r2SCAN meta-GGA predicts that C2N4O4Te3 (C2/c, no. 15) (+2.4% uniaxial strain along [010]) has a calculated bandgap energy of 0.97 eV.

HSE06 hybrid DFT gives CrSeBr (C2/m, no. 12) (remark: doubtful: it includes the strain energy of another functional's geometry) a formation enthalpy of -0.99 eV per atom.

HSE06 hybrid DFT gives Al3Pd4La (C2/m, no. 12) (+1% biaxial strain in the (0001) plane) a density of states within about 0.2 eV of the Fermi energy of 0.377 states/eV per atom.

DFT-LDA gives CO2 (P42/mnm) (at 4 GPa) a calculated bandgap energy of 6.38 eV.